{"compound": "Ba2ZrNbO6", "space_group": "P4/mmm", "system": "on the lattice of Sr2ZrNbO6", "method": "PBE", "mean nearest-neighbour distance [Å]": 2.215, "mean distance between the barium site and the 12 closest atoms [Å]": 2.913}
{"compound": "TiNbRu2", "space_group": "P4/mmm", "system": "-1.5% uniaxial strain along [110]", "method": "PBEsol", "lowest zone-centre optic mode frequency (negative when imaginary) [cm-1]": 139.1}